ZrO2:Zn (Pca2₁, 9.38% cation-site substitution, 4.69% of O sites vacant for charge balance), stress-free, one quasi-random Zr29Zn3O61 cell, single domain, axis 1 the long one and 3 along the polarization as counted from fluorite by LDA (remark: not checked against measurements) -> piezoelectric coefficient d33 -2.3 pm/V, piezoelectric coefficient d31 1.6 pm/V, piezoelectric coefficient d32 -3.5 pm/V, piezoelectric coefficient d15 -0.9 pm/V, piezoelectric coefficient d24 12.2 pm/V, d33,f with in-plane substrate clamping, along c -3.10 pm/V
amorphous In-Ga oxide (In:Ga = 1:2), O atom (neighbours Ga at 1.85 Å (which has 3 O), In at 2.11 Å (6 O), Ga at 2.14 Å (6 O), In at 2.27 Å (6 O); 3.99 Å from the defect) at an O vacancy holding one H (charge 0; as H on metal; the missing O was bonded to 1 In and 2 Ga; nearest metals Ga at 1.6 Å, Ga at 1.7 Å, In at 2.9 Å, Ga at 3.1 Å and Ga at 3.2 Å) by r²SCAN (remark: not checked against measurements; a learned potential made the glass; this form is never the stable one in HSE06) -> oxygen-17 isotropic hyperfine coupling (HFC) -36.5 MHz, smallest-magnitude principal component of the oxygen-17 hyperfine interaction -25.2 MHz, principal ¹⁷O hyperfine coupling constant of intermediate magnitude -25.4 MHz, largest-magnitude principal value of the ¹⁷O hyperfine tensor -59.0 MHz
threefold-coordinated Ga with a dangling bond, bonded to two As and one O, near the interface of Al2O3 on the Ga-terminated GaAs(001) surface, 0.5 Å into the GaAs from interface 2, the lower cation-terminated (001) face of GaAs against Al2O3, total charge 0, reaction: Ga• + H2O → Ga-OH + H by r2SCAN + transition-state theory with a kT/h prefactor (remark: one path at one site in one model; the released atom ends up bonded, not free; the products have a lower arrangement; not checked against measurements) -> log10 of the ZPE-corrected reverse rate constant in s⁻¹ at 125 °C 7.3, log10 of the ZPE-corrected reverse rate constant in s⁻¹ at 400 °C 9.8
*CH2NCH decomposition to *CH2 + *HCN over the Ni/Si-terminated (010) facet of NiSi (lattice constants b < a < c) by RPBE//rev-vdW-DF2 -> activation barrier relative to the adsorbed reactant 1.18 eV
bare silicon (001) surface with a 2×1 reconstruction, band of the antisymmetric B-H stretch of BH2 bonded to two Ge (one mode per cell) at the reacting site after the step BH3(g) → BH2* + H* (at the two atoms of one dimer (bare Ge and bare Ge)), 2.4 nm² cell by PBEsol (remark: the product may have lower forms) -> mean length of the bonds involved in the stretch 1.210 Å
Cl substituting for Ni at the metastable form of the coincidence interface of Si-terminated NiSi2(111) with N-terminated TiN(111), one solute atom per 0.88 nm², matched at 7:12 surface cells, rotated by 10.9°, TiN strained by -2.8% and -2.8% by RPBE (remark: not checked against measurements; an idealized interface, with no sites tried inside the TiN; the clean interface may be only metastable; the solute relaxes over 1 Å off that site) -> minimum segregation energy over all sites, relative to a substitutional site in bulk NiSi2 (negative if bound) -3.80 eV
Mo in Im-3m, F trapped at a vacancy, vacancies in equilibrium, under 1 bar each of HF and H2, if no compound forms by RPBE on rescaled r2SCAN geometries (remark: not checked against measurements) -> log10 of the fluorine solubility (atoms per host atom) at 100 °C -58.3, log10 of the fluorine solubility (atoms per host atom) at 400 °C -33.9, log10 of the fluorine solubility (atoms per host atom) at 800 °C -22.4
NH3/Cu(111) adsorption system by optB88-vdW//rev-vdW-DF2 (remark: the same calculation in rev-vdW-DF2 missed its lab check on binding energies) -> adsorption free energy in the harmonic approximation at 200 °C and 10 Pa 0.41 eV, adsorption free energy in the harmonic approximation at 300 °C and 10 Pa 0.61 eV, adsorption free energy in the harmonic approximation at 400 °C and 10 Pa 0.82 eV
wurtzite GaN with Dy on 4.17% of the cation sites, stress-free, one quasi-random Ga46Dy2N48 cell by r2SCAN+rVV10 -> Q_Bader(Ga), mean 1.66 e, Q_Bader(Dy), mean 1.91 e, Q_Bader(N), mean -1.67 e
amorphous Hf2Si2O5N2, reaction Si-O + HF → Si-F + H-O of one molecule with one Si-O bond, at one 1.64 Å bond picked for a low transition state and for a low product, with the attacked Si bonded to 3 O and 1 N, and the leaving O to 1 Si and 2 Hf at angles of 90° and 138° to the bond by rev-vdW-DF2 on r2SCAN+rVV10 geometries (remark: the same calculation in r2SCAN+rVV10 missed its lab check on reaction energies; a learned potential made the glass; other bonds change too; the search is unsure in glasses with a metal; the attacked bond doesn't fully break) -> energy of the product minus that of the free molecule plus the empty glass -0.86 eV
amorphous In-Ga-Zn-O (In:Ga:Zn = 1:1:2), random atom, defect-free by HSE06 ΔSCF on r2SCAN geometries (remark: not checked against measurements; a learned potential made the glass) -> mean O 1s core-level binding-energy shift over 48 sites (relative to the O mean in the defect-free film) -0.04 eV, O 1s BE shift vs. the defect-free film's O mean (lowest of 48 sites) -1.00 eV, ΔBE(O 1s) relative to the O mean in the defect-free film (max of 48 sites) 1.54 eV, 1-standard-deviation spread of the O 1s XPS chemical shift over 48 sites 0.45 eV, mean O 1s binding-energy shift of the 4 sites coordinated by 2 Ga and 1 Zn, referenced to the mean for O in the defect-free film 0.32 eV, mean O 1s binding-energy shift of the 4 sites coordinated by 1 Ga and 2 Zn, referenced to the mean for O in the defect-free film -0.19 eV
MgCl2 (10-14) surface, reaction Mg(HCOO)2* → Mg vacancy + Mg(HCOO)2(g) at a top Mg atom (originally bonded to 5 Cl), 1.56 nm² cell by HSE06-D3(BJ)//r2SCAN+rVV10 (remark: not checked against measurements) -> energy cost of releasing the etch product from the surface into the gas phase 3.25 eV
aniline adsorbed on bare Cu2O(111), coverage 0.81 per nm², intact by r2SCAN+rVV10 -> d_min(N_ads-Cu_surf) 1.94 Å, largest-magnitude change in C-N bond length on adsorption (signed) 0.056 Å, largest-magnitude change in N-H bond length on adsorption (signed) 0.011 Å, largest change in C-C bond length on adsorption -0.011 Å
clean (0001)-oriented α-Al2O3 surface, C atom (bonded to 3 H and C; one of 2 alike) of intact adsorbed iPrOH, coverage 0.73 per nm² by PBEsol ΔSCF on r2SCAN+rVV10 geometries (remark: not checked against measurements) -> core-level C 1s binding-energy shift (relative to C bonded to 3 H and C in gaseous iPrOH) -0.36 eV
gas-phase dissociation SiH2(iPr) → SiH(iPr) + H by B2GP-PLYP-D3(BJ)//ωB97X-D3(BJ) (remark: not checked against measurements) -> bond dissociation energy at 0 K 2.89 eV
Ru_5 cluster on the clean TiN(100) surface, lowest form found, unreacted with the surface by r2SCAN+rVV10 (remark: this method missed its lab check) -> per-atom dissociation energy of the supported cluster into isolated adatoms 1.17 eV, binding energy of one atom to the rest of the adsorbed cluster, relative to an isolated adatom (positive if bound) 2.16 eV, formation energy per atom relative to the bulk metal 1.85 eV, average binding energy per atom of the supported cluster, free-atom reference (positive = bound) 4.82 eV, energy to split into supported clusters of 3 and 2 atoms 2.55 eV